{"formula": "Si₃C₂", "sg": "R-3m", "case": "N_C defect (site 2 of 2), 1-in-16 replacement", "xc": "PBE", "substitution energy E_sub [eV]": -0.15}